Task: estimate the DFT-PBEsol result for TiGe (Fm-3m).
Answer: density of states within about 0.2 eV of the Fermi energy 0.317 states/eV per atom, average vF 3.560 10⁵ m/s, intraband plasma frequency ωp (isotropic average) 2.453 eV and orientation-averaged ρλ product 31.92 10⁻¹⁶ Ω m²

Task: estimate the DFT-PBEsol result for WVO₅ (I4mm).
Answer: density of states within about 0.2 eV of the Fermi energy 0.311 states/eV per atom